Simulation summary

LDA run on Zr6IrSb2 [P-62m] finished: calculated band gap Eg = 0.0 eV
GGA-PBEsol run on (010)-oriented HgCu2GeS3Se surface [Cm], t_film = 3.9 Å finished: calculated band gap Eg = 1.1 eV
GGA-PBEsol run on (0001)-oriented Cu9NiPt2 surface [P-3m1], t_film = 6.3 Å finished: calculated band gap Eg = 0.0 eV
HSE06 run on PtSe [P42/m] finished: calculated band gap Eg = 1.0 eV
HSE06 run on (100)-oriented Ga5NPAs3 surface [Imm2], t_film = 7.6 Å finished: calculated band gap Eg = 0.9 eV
r²SCAN run on μ-Ni7Ta6 finished: calculated band gap Eg = 0.0 eV
GGA-PBEsol run on (100)-oriented Co5Ti surface [Cmmm], t_film = 3.5 Å (remark: doubtful) finished: calculated band gap Eg = 0.0 eV
PBEsol+DMFT run on CrTe2I [C2/m], two-dimensional crystal, 2L finished: calculated band gap Eg = 0.9 eV
mBEEF run on (110)-oriented rock-salt plutonium monotelluride surface, t_film = 6.5 Å finished: calculated band gap Eg = 0.0 eV
GGA-PBEsol run on Rb2TaF2Br4 [C2/m], (110) surface, 5.9 Å film finished: calculated band gap Eg = 0.0 eV
HSE06 run on Au4Ag [C2/m], (110) surface, 10.3 Å film finished: calculated band gap Eg = 0.0 eV
HSEsol run on MgK2GeSe4, (100)-cut slab, ≈12-Å-thick layer with the outermost Se substituted by Te, indices in the ordered crystal's lattice basis finished: calculated band gap Eg = 2.5 eV
r²SCAN run on Ni5Si, (010)-cut slab, thickness ≈ 11 Å, Cu substituted for the outermost Ni finished: calculated band gap Eg = 0.0 eV
r²SCAN+SOC run on (110)-oriented InPdPtSc surface [F-43m], t_film = 6.9 Å finished: calculated band gap Eg = 0.0 eV
r²SCAN run on (110)-oriented Ru2Mo surface [C2/m], t_film = 7.8 Å finished: calculated band gap Eg = 0.0 eV
HSE06 run on (010)-oriented MoNbTaP3 surface [Cm], t_film = 4.9 Å finished: calculated band gap Eg = 0.0 eV
HSE06 run on SnGe2N4 [Fd-3m] finished: calculated band gap Eg = 2.8 eV
HSE06 run on RuTa, (010)-cut slab, slab thickness of about 10 Å finished: calculated band gap Eg = 0.0 eV
HSE06 run on Zn2Rh3Ba [P6/mmm] finished: calculated band gap Eg = 0.0 eV
r²SCAN run on Cu3TlSe2, (100)-cut slab, thickness ≈ 14 Å, S substituted for the outermost Se finished: calculated band gap Eg = 0.4 eV
HSE12 run on CoTa5 [Cmmm] finished: calculated band gap Eg = 0.0 eV
r²SCAN run on Ru3Ir2NiAl2 [P4/mmm] finished: calculated band gap Eg = 0.0 eV
HSE06 run on AlAg2F5, (010)-cut slab, ≈14-Å-thick layer with the outermost F substituted by H, indices in the ordered crystal's lattice basis finished: calculated band gap Eg = 2.5 eV
DD-r²SCANH run on RbKCu2H4 [F-43m] (remark: doubtful: the cell's symmetry or starting geometry may have kept it from a lower structure) finished: calculated band gap Eg = 3.9 eV
rev-vdW-DF2 run on ordered MnCl0.5I2.5 [Amm2] finished: calculated band gap Eg = 0.0 eV
r²SCAN run on Sn2Sc6O, (0001)-cut slab, around 10 Å in thickness, indices relative to the ordered structure's axes finished: calculated band gap Eg = 0.0 eV
LDA run on ScRbO2, (110)-cut slab, ≈10-Å-thick layer with the outermost Rb substituted by K, indices in the ordered crystal's lattice basis finished: calculated band gap Eg = 2.8 eV
HSE06 run on (11-20)-oriented Al4Cu3 surface [R-3m], t_film = 7.0 Å finished: calculated band gap Eg = 0.0 eV
vdW-DF3-opt1 run on NbTiCN [C2/m] finished: calculated band gap Eg = 0.0 eV
HISS run on (010)-oriented LuSeO3F surface [P21/m], t_film = 3.4 Å finished: calculated band gap Eg = 5.7 eV
r²SCAN+SOC run on (001)-oriented AuRa2O3 surface [Immm], t_film = 13.4 Å finished: calculated band gap Eg = 0.0 eV
HSE03 run on (001)-oriented ordered Sc0.75Al0.25N surface [Pmmn], t_film = 12.3 Å finished: calculated band gap Eg = 1.4 eV